crystal; case; method; remark; energy relative to adsorbed N [eV]
subsurface interstitial N under the stepped Mo(321) surface; the most weakly bound atom of an adsorbed layer of 10.8 N atoms/nm² (6 per cell), with the others left on the surface, most stable site up to 2.15 Å deep; BEEF-vdW on rescaled rev-vdW-DF2 geometries; "the same calculation in rev-vdW-DF2 missed its lab check on pure metals; metastable, as a structure with another adatom moved lies lower"; 0.73